Calculated properties

| Compound | Space group | Case | Theory | Remark | Result |
|---|---|---|---|---|---|
| Ta4Nb3W | P4/mmm | +1.6% uniaxial strain along [100] | DFT-HSE06 | - | D(E) averaged from about 0.2 eV below to about 0.2 eV above EF 1.002 states/eV per atom |
| TiFe5B2 | Immm | on the lattice of HfFe5B2 | DFT-PBEsol | - | D(E) averaged from about 0.2 eV below to about 0.2 eV above EF 0.692 states/eV per atom; spin polarisation near the Fermi level -22.19 %; largest single-site spin moment (m_max) 1.910 μ_B |
| CdSc4Ir2 | R-3m | - | DFT-r2SCAN | - | D(E) averaged from about 0.2 eV below to about 0.2 eV above EF 0.639 states/eV per atom; G_VRH 33.61 GPa; Young's modulus E in the Hill approximation 91.89 GPa; elastic stiffness constant C11 153.0 GPa; elastic stiffness constant C12 99.94 GPa; elastic stiffness constant C13 92.56 GPa |
| Cr2Mn3Al | P4/mmm | at 2.5 GPa | SCAN | - | D(E) averaged from about 0.2 eV below to about 0.2 eV above EF 0.466 states/eV per atom |
| WRu3CoSi5 | P4mm | -1.2% biaxial strain in the (001) plane | DFT-HSE06 | - | D(E) averaged from about 0.2 eV below to about 0.2 eV above EF 0.368 states/eV per atom; strain energy 6.199 meV/atom; direction-averaged in-plane stress σip (positive for tension) -6.803 GPa |
| Mn3FePt4 | P4/mmm | - | DFT-r2SCAN | not the ground state | D(E) averaged from about 0.2 eV below to about 0.2 eV above EF 0.369 states/eV per atom; spin polarisation near the Fermi level -39.24 %; G_VRH 79.98 GPa; Young's modulus E in the Hill approximation 209.6 GPa; elastic stiffness constant C11 288.5 GPa; elastic stiffness constant C12 106.5 GPa |
| zirconium digermanide | P6222 | - | DFT (LDA) | - | D(E) averaged from about 0.2 eV below to about 0.2 eV above EF 0.399 states/eV per atom |
| VZnCd2In3 | C2/m | - | DFT-PBEsol | - | D(E) averaged from about 0.2 eV below to about 0.2 eV above EF 0.369 states/eV per atom |
| ZrHf4Co | P4/mmm | - | DFT-r2SCAN | - | D(E) averaged from about 0.2 eV below to about 0.2 eV above EF 1.025 states/eV per atom |
| IrAl8 | I4/mmm | - | rev-vdW-DF2 | - | D(E) averaged from about 0.2 eV below to about 0.2 eV above EF 0.437 states/eV per atom |
| AlB2N2P | Imm2 | - | DFT-PBEsol | - | D(E) averaged from about 0.2 eV below to about 0.2 eV above EF 0.128 states/eV per atom |
| Ti2TaMoCu2 | P4mm | - | vdW-DF3-opt1 | - | D(E) averaged from about 0.2 eV below to about 0.2 eV above EF 0.753 states/eV per atom |
| Pd5Ni | P-62m | - | MS-PBEl | - | D(E) averaged from about 0.2 eV below to about 0.2 eV above EF 1.249 states/eV per atom; spin polarisation near the Fermi level -51.03 %; largest single-site spin moment (m_max) 1.191 μ_B |
| MoPt2 | Immm | - | r2SCAN+SOC | - | D(E) averaged from about 0.2 eV below to about 0.2 eV above EF 0.598 states/eV per atom; average band velocity magnitude at EF 5.212 10⁵ m/s |
| LaMn2In2B | P4/mmm | - | DFT-PBEsol | - | D(E) averaged from about 0.2 eV below to about 0.2 eV above EF 0.627 states/eV per atom; spin polarisation near the Fermi level -31.32 %; largest single-site spin moment (m_max) 1.713 μ_B |
| PtPd3Ni4 | I4/mmm | +3% biaxial strain in the (001) plane | DFT-PBEsol | - | D(E) averaged from about 0.2 eV below to about 0.2 eV above EF 1.598 states/eV per atom; spin polarisation near the Fermi level -65.35 %; largest single-site spin moment (m_max) 0.749 μ_B; strain energy 12.75 meV/atom; direction-averaged in-plane stress σip (positive for tension) 4.715 GPa |